Simulation summary

Li2UW2O10 in P-1, no. 2 was studied in r2SCAN meta-GGA, where its bulk modulus K equals 31 GPa. Within r2SCAN+rVV10, ScZr5ZnSb in Pmm2, no. 25 is found to have a formation enthalpy of -0.29 eV/atom. Within HSE06 with spin-orbit coupling where it matters, over all directions, Sc4Sn3O12 in P-1, no. 2 (carriers: electrons) is found to have a me* of 0.51 m_e. Within r2SCANh, Y3AlO6 in R-3, no. 148 is found to have a computed min. direct gap of 6.16 eV, a theoretical density of 4.99 g/cm³ and a decomposition energy ΔEd (compound minus competing phases) of 62 meV per atom.